Computed values

Crystal  Symmetry  Method  Theoretical band gap Eg [eV]
tetragonal AlTe2Br4  I4/mmm, tetragonal  HSE  1.3